Calculated properties

1. zinc-blende gallium(III) arsenide (F-43m), vacancy–Be complex (v_As–Be_Ga), charge +1, spin 1/2, about Cs symmetry, nucleus: As with 4 Ga at 2.45 to 2.47 Å, 2.45 Å from the atom with the most spin: DD-PBE0 on HSE06 geometries (remark: this charge is never the stable one) ⁷⁵As NQCC 22.1 MHz, integrated spin magnetization in the atom's Voronoi volume 0.047 electrons